Computed values

## melt-quenched amorphous N0.55Si0.45 (2.714 g/cm3)
r²SCAN with HSE06's shift results
remark: a learned potential made the glass; this method failed a lab check: refractive index
n at 633 nm: 2.156

## melt-quenched amorphous Ge5Se95
r²SCAN+rVV10 results
remark: a learned potential made the glass
ρ: 4.189 g/cc
Young's modulus: 11.6 GPa
mean coordination number ⟨r⟩: 2.10
average distance between bonded atoms: 2.362 Å
formation energy per atom (E_form): 0.0504 eV atom⁻¹

## melt-quenched amorphous Ge15Sb22Se50Te13
r²SCAN with HSE06's shift results
remark: a learned potential made the glass; this method failed a lab check: Tauc gap, between like materials
calculated Eg (Tauc): 1.26 eV

## melt-quenched amorphous C0.85Si0.15 (3.053 g/cm3)
r²SCAN+rVV10 results
remark: a learned potential made the glass
Young's modulus: 463 GPa
mean coordination number ⟨r⟩: 3.76
average distance between bonded atoms: 1.658 Å
formation energy per atom (E_form): 0.594 eV atom⁻¹
scalar pressure: 4.4 GPa